DFT results

## SrRh2Ga2 (space group I4/mmm), (100) surface, 4.3 Å film
hybrid DFT (HSE06) results
remark: doubtful: it includes the strain energy of another functional's geometry
surface energy γ: 1.35 J/m²

## Y5Cu4Ga (space group P4/mmm), (110) surface, 4.9 Å film
hybrid DFT (HSE06) results
remark: doubtful: it includes the strain energy of another functional's geometry
surface energy γ: 1.12 J/m²

## orthorhombic WCrO$_{4}$ (space group Cmmm), (010) surface plane, 6.7 Å thick film
DFT (PBEsol) results
remark: not the ground state
surface energy γ: 0.89 J/m²

## orthorhombic CaMgIn (space group Pnma), (001) surface plane, 4.4 Å thick film
DFT (PBEsol) results
surface energy γ: 0.79 J/m²

## SnPtGe (space group F-43m), (110) surface, 6.6 Å film
DFT (r2SCAN) results
surface energy γ: 0.75 J/m²

## tetragonal IrO$_{2}$ (space group P4$_{2}$/mnm), (100) surface plane, 6.7 Å thick film
MACE-MPA-0 (machine-learned potential) results
surface energy γ: 1.70 J/m²

## Mg3S2Se (space group Immm), (010) surface, 7.9 Å film
hybrid DFT (HSE06) results
surface energy γ: 0.41 J/m²

## tetragonal HfRu$_{2}$Si$_{2}$ (space group I4/mmm), (100) surface plane, 6.1 Å thick film
DFT (PBEsol) results
surface energy γ: 2.58 J/m²